crystal & system & method & remark & stable charge state throughout the Si band gap [e] \\
\hline
missing O atom near the interface of a Si$_4$O$_5$N$_2$ film on Si(001) & in the silicon, 0.6 Å away from interface 2 & TASK & one site in one model; shallow levels aren't counted; a nearby site is lower; a lower state of another sort isn't counted & 0.00 \\
interstitial oxygen near the interfaces of a HfO$_2$/SiO$_2$ bilayer dielectric on Si(001) & 2.0 Å into the amorphous SiO2 from interface 2, the first interface of SiO2 with HfO2, bonded to 2 Hf + 1 Si at charge -2 & DFT (r2SCAN) & one site in one model; shallow levels aren't counted; the defect moves or rebonds away from this site & -2 \\